r2SCAN meta-GGA run on AuYS₂(112̄0) surface (space group No. 156), slab thickness = 4.4 Å (remark: doubtful: the cells may differ in a second way, such as a distortion that only some of them made, so their differences needn't come from the stated change) finished: surface energy per unit area = 0.22 J m⁻²